Computed values

surface-hydroxylated m-HfO$_2$(001) (7.6 OH_br/nm²), F atom (bonded to 2 Hf of the surface) of reacted XeF2 (split into Xe (with no bond to the surface) and 2 × F (on Hf)), surface coverage 0.95 nm⁻² by HSE06 ΔSCF on r2SCAN+rVV10 geometries (remark: its lab check passed, but had no case like this; other products may be lower) => binding energy E$_b$ of the fluorine 1s level with respect to the vacuum level of the surface without adsorbates (calibrated to one measured line) 690.42 eV